{"compound": "TiC on nitride planes Al·Al·Al·Al·Al·Al·Al·Al·Al·Al·Al·Al·Al·Al on GaN at −2.4% strain, In in channel plane 2", "method": "GGA-PBEsol", "remark": "planes in order from the GaN", "n_s [10¹²/cm²]": 18.8, "mean height of the potential barrier [eV]": 2.34, "smallest buckling of any nitride plane [Å]": 0.60, "2DEG depth [Å]": 3.62, "energy splitting between quantized subbands [eV]": 1.06}